Computed values

monoclinic Pb₂AcBr₂F₅ in C2/m by r2SCAN => theoretical smallest direct band-gap energy Eg,dir 3.75 eV